DFT results

According to DD-PBE0 on r2SCAN geometries, Ir dissolved interstitially in a-SiCN:H with 39% H (charge +3, Fermi level at mid-gap, mean over cells' lowest sites) (remark: not checked against measurements; the glass is a bond-switching model; the glass settled further in some cells) has an incorporation energy relative to an isolated Ir atom of 0.08 eV. According to HSE06-D3//r2SCAN+rVV10, ZrCl4 adsorbed on fluorinated bixbyite Y2O3(111), with 3.1 bridging F per nm² (coverage 0.52 per nm², reacted: split into ZrCl3 (on O and Y) and Cl (on Y), 1 Zr-Cl bond opened) (remark: not checked against measurements; other products may be lower) has a reactive adsorption energy relative to the gas-phase molecule (negative = exothermic) of -3.99 eV. At the r2SCAN+rVV10//rev-vdW-DF2 level, the (202̄1) dipalladium silicide surface (P6̄2m) (outer planes as cut: Pd/Pd/Si/Pd at depths of 0.0/0.6/0.7/1.0 Å) (remark: not checked against measurements) shows a γ_surf (at mid-range chemical potentials) of 1.88 J/m^2. According to HSE06 hybrid DFT, the Ga–vacancy complex (Ga_Zn–Va_Zn) in indium gallium zinc oxide (P2/m) (Ga and Zn ordered in rows, charge 0, spin 1/2, about Cs symmetry, nucleus: Zn with 4 O at 1.96 to 2.02 Å, 4.38 Å from the atom with the most spin) (remark: this charge is never the stable one; the isotropic part lacks core polarization) has a ⁶⁷Zn HFC tensor eigenvalue of least magnitude of -1.47 MHz, an intermediate-magnitude principal value of the ⁶⁷Zn hyperfine tensor of -2.15 MHz and a principal component of A(⁶⁷Zn) with the largest absolute value of -2.69 MHz.